DFT results

Q: What does PBEsol + Boltzmann transport with a constant relaxation time give for tetragonal CoIn5Y [No. 123] (crystal structure from r2SCAN) (remark: the same calculation in r2SCAN missed its lab check on Hall coefficients for a constant mean free path)?
A: The ordinary weak-field Hall coefficient at 295 K (negative if electron-like) (field along a) is 1.99 ×10⁻¹⁰ m³/C, the ordinary weak-field Hall coefficient at 295 K (negative if electron-like) (field along c) is -3.25 ×10⁻¹⁰ m³/C and the ordinary weak-field Hall coefficient at 295 K (negative if electron-like) (averaged over directions) is 0.242 ×10⁻¹⁰ m³/C.

Q: What does r²SCAN+rVV10 give for Mo(CO)6/C54-TiSi2(001), clean surface (molecular adsorption, coverage 0.64 nm⁻²) (remark: the thin slab distorts; the surface is metastable, as it has a lower form; at best metastable, as a reacted form is lower in r2SCAN+rVV10)?
A: The deformation energy of the surface is 0.81 eV, the deformation energy of the adsorbate is 8.31 eV, the interaction energy of the deformed adsorbate and surface is -12.49 eV and the nonlocal dispersion term of the adsorption energy is -0.80 eV.

Task: estimate the HSE06 on r²SCAN geometries result for As-doped 4H-SiC (P6₃mc, 1.56% of Si sites substituted, 7.6×10²⁰ cm⁻³) (neutral dopant in a periodic supercell, quasi-cubic site with 4 C neighbors, undoped r2SCAN lattice parameters, 3m site symmetry, without SOC) (remark: not checked against measurements).
Answer: theoretical band gap of the undoped host 3.136 eV

Task: estimate the ωB97M-V without VV10//ωB97X-D3(BJ) result for gaseous CuCp(C2Me2) (name: (2-butyne)(cyclopentadienyl)copper) (remark: not checked against measurements).
Answer: mean static electronic polarizability 18.9 Å³

Task: estimate the rev-vdW-DF2 result for MoI2* → MoI* + I* on Mo(110) precovered with 6.2 O/nm² (supercell area of 1.12 nm²) (remark: this method missed its lab check on clean surfaces' barriers; the layer rearranges into a higher form than its reference, and a lower one may exist).
Answer: activation barrier from the adsorbed reactant 0.44 eV, reverse activation barrier from the separately adsorbed products 0.07 eV and energy of the transition state less that on the clean surface, both relative to the gas 1.22 eV

Task: estimate the r²SCAN-D4//ωB97X-D3(BJ) result for the homogeneous gas reaction Zn(CH3)2 + H → Zn(CH2)(CH3) + H2 (abstraction by H).
Answer: reaction enthalpy at 298 K -27.7 kJ/mol

Q: What does TASK on r²SCAN geometries give for InGaZnO4 (R3m) containing 3.1×10²¹ cm⁻³ of Hf_In defects (25% of In sites) (periodically doped crystal, Ga and Zn segregated by layer, neutral dopants, cell held at the pristine r2SCAN size and shape, no spin-orbit interaction) (remark: not checked against measurements)?
A: The dopant scattering potential for electrons (rms matrix element times cell volume, between states 1.12 Å⁻¹ apart and 2.69 eV from the band edge) is 18 eV Å³.

Task: estimate the RPBE//rev-vdW-DF2 result for Ir(hfac) adsorbed on Ir(111) (hfac: hexafluoroacetylacetonate) (remark: the same calculation in rev-vdW-DF2 missed its lab check).
Answer: formation energy (against Ir(s), H2O(g), CH4(g), HF(g) and H2(g)) 11.97 eV

Task: estimate the scalar-relativistic r²SCAN result for an isolated pair of neutral Ne and Te atoms (lowest electronic state found, spin-unrestricted).
Answer: net number of unpaired spins (1.1 Å apart) 0.00, net number of unpaired spins (1.2 Å apart) 0.00, net number of unpaired spins (1.3 Å apart) 0.00, net number of unpaired spins (1.4 Å apart) 0.00, net number of unpaired spins (1.5 Å apart) 0.00 and net number of unpaired spins (1.6 Å apart) 0.00

Task: estimate the HSE result for zirconium substituting for silicon (Zr_Si) in zinc-blende Ge0.5Si0.5 [No. 216] (ordered cell, q = 0, Zr relaxed off-site) (remark: from a small supercell, whose images affect the defect strongly).
Answer: distance from Zr to Ge (the 3 nearest Ge among the neighbors of Zr and of its starting site) 2.56 Å, stretching force constant between Zr and Ge (the 3 nearest Ge among the neighbors of Zr and of its starting site) 10.1 eV/Å², distance from Zr to Ge (the 4th nearest Ge among the neighbors of Zr and of its starting site) 2.91 Å and stretching force constant between Zr and Ge (the 4th nearest Ge among the neighbors of Zr and of its starting site) 2.9 eV/Å²

Q: What does ωB97M-V//PBE0-D3(BJ) give for the gas-phase reaction Ir(MeCp)(chd) + NH3 → Ir(NH2)(chd) + MeCpH (chd: 1,3-cyclohexadiene) (remark: not checked against measurements; the saddle lies below the separated products; the barrier from the reactants' complex may be much higher)?
A: The activation enthalpy at 298 K (one step, from separated reactants) is 175.3 kJ/mol, the Gibbs energy of activation at 298 K and 1 bar (one step, from separated reactants) is 222 kJ/mol, the Gibbs energy of activation at 500 K and 1 bar (one step, from separated reactants) is 255 kJ/mol and the Gibbs energy of activation at 700 K and 1 bar (one step, from separated reactants) is 287 kJ/mol.

Q: What does LDA give for Hf0.5Zr0.5O2 with the monoclinic P21/c structure, Gd acceptors on 12.5% of the cation sublattice, O-site vacancies (3.12%) providing charge compensation (epitaxial constraint: polar phase (001), biaxial strain -2%, orientation of lowest energy for this phase, 1 SQS, Hf14Zr14Gd4O62) (remark: not checked against measurements)?
A: The mean static permittivity (at fixed strain) is 17.5, the static permittivity normal to the film (at fixed strain, with its long axis along the film's normal and its twofold axis in the film's plane) is 15.5, the mean optical permittivity is 5.05, the lowest principal static permittivity (at fixed strain) is 15.4, the middle principal static permittivity (at fixed strain) is 18.1 and the highest principal static permittivity (at fixed strain) is 19.1.